Calculated properties

[harmonic transition-state theory on RPBE//rev-vdW-DF2] reaction ScI* → Sc* + I* on Al/Sc-terminated Al3Sc(111) precovered with 13.8 Al per nm², 1.16 nm² cell (remark: the saddle has no imaginary mode on a rigid slab): log10 k_fwd (s⁻¹) at 200 °C = -0.6, log10 k_fwd (s⁻¹) at 300 °C = 1.7, log10 k_fwd (s⁻¹) at 400 °C = 3.3, log10 of the reverse rate coefficient in s⁻¹ per surface site at 300 °C, for unit coverages of the reacting species = 12.4
[harmonic transition-state theory on rev-vdW-DF2] dissociation of SiHCl2* into SiHCl* and Cl* on Si-terminated hexagonal MoSi2(10-11) (remark: this method missed its lab check on barriers): log10 k_fwd (s⁻¹) at 200 °C = 11.8, log10 k_fwd (s⁻¹) at 300 °C = 11.9, log10 k_fwd (s⁻¹) at 400 °C = 11.9, log10 of the reverse rate coefficient in s⁻¹ per surface site at 300 °C, for unit coverages of the reacting species = 6.1
[harmonic transition-state theory on optB88-vdW//rev-vdW-DF2] the reaction CH2C(CH)CH2* + O* → CH2C(C)CH2* + OH* on Ru(0001) (remark: the same calculation in rev-vdW-DF2 missed its lab check on barriers): log10 of the forward rate coefficient in s⁻¹ per surface site at 200 °C, for unit coverages of the reactants = -1.8, log10 of the forward rate coefficient in s⁻¹ per surface site at 300 °C, for unit coverages of the reactants = 0.9, log10 of the forward rate coefficient in s⁻¹ per surface site at 400 °C, for unit coverages of the reactants = 2.7, log10 of the reverse rate coefficient in s⁻¹ per surface site at 300 °C, for unit coverages of the reacting species = 4.2
[harmonic transition-state theory on RPBE//rev-vdW-DF2] CCN(ads) → C2(ads) + N(ads) on the Rh(211) surface: log10 k_fwd (s⁻¹) at 200 °C = -4.5, log10 k_fwd (s⁻¹) at 300 °C = -1.5, log10 k_fwd (s⁻¹) at 400 °C = 0.6, log10 of the reverse rate coefficient in s⁻¹ per surface site at 300 °C, for unit coverages of the reacting species = -5.7
[harmonic transition-state theory on RPBE//rev-vdW-DF2] dissociation of adsorbed CH3CHC into adsorbed CH2CHC and adsorbed H on the Si-terminated (021) surface of C49-TiSi2 (indexed with a < c < b): log10 k_fwd (s⁻¹) at 200 °C = 3.3, log10 k_fwd (s⁻¹) at 300 °C = 4.9, log10 k_fwd (s⁻¹) at 400 °C = 6.1, log10 of the reverse rate coefficient in s⁻¹ per surface site at 300 °C, for unit coverages of the reacting species = 5.5
[harmonic transition-state theory on r²SCAN+rVV10//rev-vdW-DF2] CH3C(CH2)CH2(ads) → CH3C(CH)CH2(ads) + H(ads) on the Mo(110) surface (remark: the same calculation in rev-vdW-DF2 missed its lab check on barriers): log10 k_fwd (s⁻¹) at 200 °C = 8.6, log10 k_fwd (s⁻¹) at 300 °C = 9.5, log10 k_fwd (s⁻¹) at 400 °C = 10.1, log10 of the reverse rate coefficient in s⁻¹ per surface site at 300 °C, for unit coverages of the reacting species = 5.0
[harmonic transition-state theory on r²SCAN+rVV10//rev-vdW-DF2] CH3OH* ⟶ CH2OH* + H* dissociation on the mixed Ru/Si-terminated (110) facet of RuSi (CsCl type) (remark: the same calculation in rev-vdW-DF2 missed its lab check on barriers): log10 k_fwd (s⁻¹) at 200 °C = 1.1, log10 k_fwd (s⁻¹) at 300 °C = 3.2, log10 k_fwd (s⁻¹) at 400 °C = 4.6, log10 of the reverse rate coefficient in s⁻¹ per surface site at 300 °C, for unit coverages of the reacting species = 7.7, log10 γ at 300 °C, γ = reaction probability per gas-surface collision = -7.2
[harmonic transition-state theory on optB88-vdW//rev-vdW-DF2] the reaction NH* → H* + N* on Si-terminated NiSi2(111) (remark: the same calculation in rev-vdW-DF2 missed its lab check on barriers): log10 k_fwd (s⁻¹) at 200 °C = 1.6, log10 k_fwd (s⁻¹) at 300 °C = 3.6, log10 k_fwd (s⁻¹) at 400 °C = 5.1, log10 of the reverse rate coefficient in s⁻¹ per surface site at 300 °C, for unit coverages of the reacting species = 8.0